Task: estimate the DFT-PBE result for HfZrTiSiO8 (space group P2) (under biaxial strain of +2% in the (100) plane, other dimensions fixed) (remark: doubtful).
Answer: hole mass (harmonic mean over directions) 3.341 m_e